Compound & Space group & Theory & Spontaneous polarization [μC/cm²] & measured \\
\hline
Rb$_3$Fe$_2$GaO$_6$ & P2$_1$, #4 & r²SCAN, at 0 K, by one route & 3.3 & - \\
wurtzite AlN & P63mc & r²SCAN, at 0 K, by one route & 134.6 & spontaneous polarisation 5.5 μC/cm² (wurtzite, along c, magnitude, from stacking fault potential, uncertainty 0.032, electron holography) \\
K$_2$TiSe$_3$ & Cmc2$_1$, #36 & r²SCAN, at 0 K, by one route & 1.8 & - \\